Calculated properties

Within DFT (r2SCAN), bcc zirconium (310) (top layer half a layer of Zr, then Zr) is found to have a mean in-plane tensile surface stress of 0.9 N/m.